Simulation summary

When BaCu2SiSe4 (I222) is calculated with r2SCAN+rVV10, the mean Ba Bader volume is 27.2 Å3, the mean Cu Bader volume is 16.9 Å3, the mean Si Bader volume is 8.3 Å3 and the mean Se Bader volume is 32.1 Å3.
When CsGeH (P21/m) is calculated with r2SCAN+rVV10, the conduction-band mass along the layers is 0.18 m_0, the electron density-of-states effective mass is 0.71 m_0, the Nc at room temperature is 1.5e+19 cm^-3, the gap to the next-higher conduction band is 0.74 eV, the effective hole mass is 1.1 m_0 and the hole mass mh along the layers is 0.81 m_0.
When Rb3KPd2As2 (Pm) is calculated with r2SCAN+rVV10, the mean Rb Bader volume is 27.7 Å3, the mean K Bader volume is 22.4 Å3, the mean Pd Bader volume is 29.0 Å3 and the mean As Bader volume is 35.5 Å3.
We ran DFT-r2SCAN on Sr2Rh2Zn3 (C2/m) and found that its Bader partial charge averaged over Sr sites is 1.29 e, its Bader partial charge averaged over Rh sites is -1.14 e and its Bader partial charge averaged over Zn sites is -0.10 e.
We ran DFT-r2SCAN on Sc6Ru5Au (Immm, No. 71) and found that its N(EF) is 0.55 per eV per atom.
We ran DFT-r2SCAN on SrRhZn11 (C2/m, No. 12) and found that its ε2^inter(0.5 eV) is 122, its ε2^inter(0.75 eV) is 74, its ε2^inter(1 eV) is 56, its ε2^inter(1.25 eV) is 40, its ε2^inter(1.5 eV) is 27 and its ε2^inter(2 eV) is 19.
When La3IrAg (Pnma) is calculated with DFT-r2SCAN, the calculated electronic band gap is 0.0 eV.
We ran DFT-r2SCAN on BaSr3Pd8 (R3m, No. 160) and found that its principal EFG component Vzz at the Ba site is 0.27 ×10²¹ V/m², its Ba quadrupolar asymmetry parameter ηQ is 0.00, its modulus of the barium nuclear quadrupole coupling e²Qq/h is 1.52 MHz and its highest Ba NQR frequency is 0.762 MHz.
When Hf2IrSi2 (Immm, No. 71) is calculated with DFT-r2SCAN, the number of electrons in occupied 5d states per Hf atom is 3.2, the centre of gravity of the occupied Hf 5d states with respect to the Fermi energy is -2.68 eV, the number of electrons in occupied 5d states per Ir atom is 8.0, the centre of gravity of the occupied Ir 5d states with respect to the Fermi energy is -3.83 eV, the number of electrons in occupied 3p states per Si atom is 2.9 and the centre of gravity of the occupied Si 3p states with respect to the Fermi energy is -4.41 eV.
When FeNi3 (Pmmm, No. 47) is calculated with DFT-r2SCAN, the magnetization is 1.35 T and the spin polarization at EF is -63 %. Experiment gives FeNi3 (phase not stated) a saturation magnetisation of 1.22 T.
When Ba2CeGeO6 (Fm-3m, No. 225) is calculated with DFT-HSE06, the calculated electronic band gap is 3.9 eV.
We ran DFT-r2SCAN on LaY9In2 (P4/mmm) and found that its La 5d partial density of states at the Fermi level per eV per La atom is 0.65, its La 4f partial density of states at the Fermi level per eV per La atom is 0.086, its Y 4d partial density of states at the Fermi level per eV per Y atom is 0.77, its In 5s partial density of states at the Fermi level per eV per In atom is 0.009 and its In 5p partial density of states at the Fermi level per eV per In atom is 0.23.
We ran DFT-HSE06 on SrIn(BF4)F2 (P1, No. 1) and found that its calculated electronic band gap is 4.4 eV.
We ran r2SCAN+rVV10 on K2NaAsCl6 (R-3, No. 148) and found that its V/N is 26 Å^3/atom.
When ZrPd7As2 (I4/mmm, No. 139) is calculated with DFT-r2SCAN, the absorption cross section per unit volume of a small sphere in water from 400 to 700 nm is 15 μm²/μm³ and the absorption cross section per unit volume of a small sphere in water from 700 to 1350 nm is 4.4 μm²/μm³.
When C10H6N6O3 (P-1) is calculated with r2SCAN+rVV10, the electron density-of-states effective mass is 7.1 m_0, the Nc at room temperature is 4.8e+20 cm^-3, the gap to the next-higher conduction band is 0.02 eV, the effective hole mass is 11 m_0, the m*_DOS,h is 6.3 m_0 and the effective density of states for holes at room temperature is 3.9e+20 cm^-3.